Calculated properties

formula & space group & case & theory & remark & result \\
\hline
monoclinic Zn2WO4(010) surface & C2/c & - & HSE06, as a correction to r²SCAN+U & - & HSE06 electron affinity 4.03 eV; HSE06-calculated ionization energy (IE) 5.91 eV \\
GaTiTaO6 & P42nm & (110) surface & HSE06, as a correction to r²SCAN & - & HSE06 electron affinity 4.94 eV; HSE06-calculated ionization energy (IE) 8.50 eV \\
CaTa2O6 & Pmma & (101) surface & HSE06, as a correction to r²SCAN & about 0.4 eV less on a face of like energy & HSE06 electron affinity 3.19 eV; ionization energy of the lowest-energy surface (HSE06) 7.49 eV \\
scheelite-type barium tungstate(001) surface & I41/a & - & HSE06, as a correction to r²SCAN & - & HSE06 electron affinity 1.70 eV; HSE06-calculated ionization energy (IE) 8.13 eV \\
high-temperature clinoenstatite (magnesium metasilicate) & - & (110) surface plane & HSE06, as a correction to r²SCAN & - & HSE06 electron affinity 2.16 eV; ionization energy of the lowest-energy surface (HSE06) 8.74 eV \\
rhombohedral Li3LuO3(0001) surface & R-3 & - & HSE06, as a correction to r²SCAN & - & HSE06 electron affinity -1.37 eV; ionization energy of the lowest-energy surface (HSE06) 4.92 eV \\
rhombohedral RbSrCl3(0001) surface & R-3 & - & HSE06, as a correction to r²SCAN & - & HSE06 electron affinity 0.69 eV; ionization energy of the lowest-energy surface (HSE06) 7.26 eV \\
Tl4V2O7 & P-3m1 & (0001) surface & HSE06, as a correction to r²SCAN & - & HSE06 electron affinity 1.82 eV; HSE06-calculated ionization energy (IE) 5.27 eV \\
perovskite lanthanum lutetium oxide(100) surface & - & - & HSE06, as a correction to r²SCAN & - & HSE06 electron affinity 0.11 eV; ionization energy of the lowest-energy surface (HSE06) 6.48 eV \\
monoclinic SrSm2Mo4O16(001) surface & C2/c & - & HSE06, as a correction to r²SCAN & 4f levels left out & HSE06 electron affinity 2.69 eV; ionization energy of the lowest-energy surface (HSE06) 7.61 eV \\
tetragonal Zr3TiO8(001) surface & I-42m & - & HSE06, as a correction to r²SCAN & about 0.5 eV less on a face of like energy & HSE06 electron affinity 3.49 eV; HSE06-calculated ionization energy (IE) 8.70 eV \\
monoclinic Cu2CdGeSe3S(001) surface & Cm & - & HSE06, as a correction to r²SCAN & - & HSE06 electron affinity 4.30 eV; ionization energy of the lowest-energy surface (HSE06) 5.38 eV \\
LaYO3 & Ibca & (111) surface & HSE06, as a correction to r²SCAN & - & HSE06 electron affinity 0.98 eV; HSE06-calculated ionization energy (IE) 6.22 eV \\
monoclinic Sr2ZnTeO6(110) surface & C2/m & - & HSE06, as a correction to r²SCAN & - & HSE06 electron affinity 2.60 eV; ionization energy of the lowest-energy surface (HSE06) 6.20 eV \\
monoclinic LaY3Sc4O12(12-1) surface & Pm & - & HSE06, as a correction to r²SCAN & - & HSE06 electron affinity 1.07 eV; HSE06-calculated ionization energy (IE) 7.25 eV \\
orthorhombic BaNb2O6 (barium metaniobate) & Pbam & (001) surface plane & HSE06, as a correction to r²SCAN & about 0.7 eV more on a face of like energy & HSE06 electron affinity 2.37 eV; ionization energy of the lowest-energy surface (HSE06) 6.51 eV \\
delafossite CuGaO2 & R-3m & (01-12) surface & HSE06, as a correction to r²SCAN & - & HSE06 electron affinity 3.35 eV; ionization energy of the lowest-energy surface (HSE06) 5.80 eV \\
LaY3O6 & Ia-3 & (111) surface & HSE06, as a correction to r²SCAN & - & HSE06 electron affinity 0.93 eV; ionization energy of the lowest-energy surface (HSE06) 6.44 eV \\
beta-strontium orthosilicate(001) surface & P21/c & - & HSE06, as a correction to r²SCAN & about 1.2 eV more on a face of like energy & HSE06 electron affinity -1.13 eV; ionization energy of the lowest-energy surface (HSE06) 5.18 eV \\
monoclinic Pr2Te4O11(001) surface & C2/c & - & HSE06, as a correction to r²SCAN & 4f levels left out & HSE06 electron affinity 1.51 eV; HSE06-calculated ionization energy (IE) 6.27 eV \\
monoclinic Ba(IO3)2 (barium iodate) & C2/c & (110) surface plane & HSE06, as a correction to r²SCAN & about 0.7 eV more on a face of like energy & HSE06 electron affinity 2.01 eV; ionization energy of the lowest-energy surface (HSE06) 7.11 eV \\
Nd2O2(O2) & C2/m & (11-1) surface & HSE06, as a correction to r²SCAN & 4f levels left out & HSE06 electron affinity 1.17 eV; HSE06-calculated ionization energy (IE) 6.33 eV \\
CuAlTe2 & I-42d & (110) surface & HSE06, as a correction to r²SCAN & - & HSE06 electron affinity 3.25 eV; ionization energy of the lowest-energy surface (HSE06) 5.47 eV \\
monoclinic Ge(SeO3)2(011) surface & P21/c & - & HSE06, as a correction to r²SCAN & - & HSE06 electron affinity 2.89 eV; ionization energy of the lowest-energy surface (HSE06) 8.66 eV \\
cubic CaNb2O6 (calcium metaniobate) & Pm-3 & (111) surface plane & HSE06, as a correction to r²SCAN & about 2.3 eV less on a face of like energy; the crystal distorts in a learned potential & HSE06 electron affinity 5.20 eV; ionization energy of the lowest-energy surface (HSE06) 8.44 eV \\
tetragonal calcium titanate(112) surface & I4/mcm & - & HSE06, as a correction to r²SCAN & from the mean of two faces 0.3 eV apart; about 0.5 eV less on a face of like energy; the crystal distorts in a learned potential & HSE06 electron affinity 3.54 eV; ionization energy of the lowest-energy surface (HSE06) 7.37 eV \\
rhombohedral Sc6WO12(0001) surface & R-3 & - & HSE06, as a correction to r²SCAN & - & HSE06 electron affinity 2.98 eV; HSE06-calculated ionization energy (IE) 7.77 eV \\
xenotime yttrium phosphate(100) surface & - & - & HSE06, as a correction to r²SCAN & - & HSE06 electron affinity 0.96 eV; HSE06-calculated ionization energy (IE) 8.80 eV \\
tetragonal ZnSb2O4 (zinc antimonite) & P42/mbc & (110) surface plane & HSE06, as a correction to r²SCAN & - & HSE06 electron affinity 3.68 eV; HSE06-calculated ionization energy (IE) 7.30 eV \\
Ba4Ta2O9 & P63/m & (0001) surface & HSE06, as a correction to r²SCAN & - & HSE06 electron affinity -1.39 eV; ionization energy of the lowest-energy surface (HSE06) 4.26 eV \\
CaFeO2 & P-421m & (110) surface & HSE06, as a correction to r²SCAN & about 2.1 eV less on a face of like energy & HSE06 electron affinity 3.42 eV; HSE06-calculated ionization energy (IE) 5.85 eV \\
thortveitite (Sc2Si2O7) & C2/m & (110) surface & HSE06, as a correction to r²SCAN & - & HSE06 electron affinity 2.30 eV; HSE06-calculated ionization energy (IE) 8.68 eV \\